DFT results

[LDA] La₂AsTe [R3̄m, rhombohedral]: elastic Debye temperature = 258.9 K
[r2SCAN] BaSr₂O₃ [Immm, orthorhombic]: formation energy = -2.76 eV/atom
[PET-MAD-S 1.6+D3(BJ) (machine-learned potential)] ordered GaTe₀.₁₂₅Se₀.₈₇₅ [P3m1, trigonal], +1.5% uniaxial strain along [11-20]: lowest optical phonon at the zone centre (negative if imaginary) = 12.04 cm⁻¹
[OFR2] CaY₂InC [P4/mmm, tetragonal]: density of states within about 0.2 eV of the Fermi level = 0.880 states/eV per atom
[PET-MAD-S 1.6 (machine-learned potential)] LaMgAg₂In₂ [P3̄m1, trigonal]: lowest optical phonon at the zone centre (negative if imaginary) = 50.58 cm⁻¹
[r2SCAN] MgB₂GeN₄ [I4̄2m, tetragonal] (remark: doubtful): electron effective mass = 0.59 m_e
[PBEsol] YAgSe₂ [C2/m, monoclinic]: hole mass (harmonic mean over directions) = 0.324 m_e, shear modulus (Hill average) = 19.94 GPa, Young's modulus (Hill average) = 52.45 GPa, highest zone-centre vibration of the computed cell = 201.7 cm⁻¹, Poisson's ratio (Hill average) = 0.315, longitudinal speed of sound in a polycrystal = 3.530 km/s
[PBEsol] TiV3Mo2Ru2N4 [C2] (remark: doubtful: it relaxed to a cell whose proportions differ from the given one's by over 8%): formation energy = -0.63 eV/atom
[r2SCAN] Hf₂ZrInC [P4/mmm, tetragonal], on the lattice of Hf2TiInC: resistivity times mean free path, ρλ (along c) = 26.27 10⁻¹⁶ Ω m²
[r2SCAN] ordered Mg₀.₂₅Zn₀.₇₅SiAs₂ [P1, triclinic] (remark: without LO-TO splitting): highest zone-center phonon = 412 cm-1
[PBEsol] Ba₆STeSe₄ [C2/m, monoclinic]: static dielectric constant = 14.4
[DD-RSH-CAM] AlB5N6 [P3m1], +2.25% biaxial strain in the (0001) plane: computed band gap = 6.06 eV